DFT results

PBEsol+SOC run on iron cobalt germanide Fe2Co3Ge (P-3m1, no. 164), -2% strain applied along the [0001] axis finished: total magnetic moment per atom = 1.66 Bohr magnetons per atom
PBEsol+SOC run on TaFeRh2 (P4/mmm), on the lattice of TaRuRh2 finished: total magnetic moment per atom = 0.46 Bohr magnetons per atom
r²SCAN run on BaSr2NiSi2O8 (P-3m1, no. 164) finished: total magnetic moment per atom = 0.14 Bohr magnetons per atom
WC run on MnRhPtAl (F-43m) finished: total magnetic moment per atom = 1.14 Bohr magnetons per atom
PBEsol+SOC run on Hf2TiMnAl3 intermetallic (P6mm, no. 183), -2% strain applied along the [11-20] axis finished: total magnetic moment per atom = 0.24 Bohr magnetons per atom
PBEsol run on TmZn2 intermetallic (Imma, no. 74) finished: total magnetic moment per atom = 0.45 Bohr magnetons per atom
HSE06 run on MgRuAl intermetallic (Pmmm, no. 47) finished: total magnetic moment per atom = 0.13 Bohr magnetons per atom
LDA run on Na2MoOBr5 (I4mm, no. 107) (remark: not the ground state) finished: total magnetic moment per atom = 0.11 Bohr magnetons per atom